DFT results

r2SCAN predicts that Cr7C3 (space group P63mc) (partner: Zn(0001)) has a work of adhesion to Zn(0001) by r2SCAN of 2.49 J/m² and a wetting ratio with Zn(0001) by r2SCAN of 3.20.